Calculated properties

compound & system & theory & remark & solute-induced increase in specific grain boundary resistance [fΩ m²] & AR [fΩ m²] & average reflection probability R [%] & Landauer conductance divided by cross-sectional area [×10¹⁵ S/m²] \\
\hline
B at the Σ13 (431)[-111] symmetric tilt grain boundary in bcc W & interstitial, 3.91 solute atoms per nm² & r2SCAN + Landauer transport & this method missed its lab check on pure metals' clean boundaries; the solute changed the boundary's structure; the functionals differ widely on the added resistance; may not be converged & -0.060 & 1.42 & 53.8 & 0.3798 \\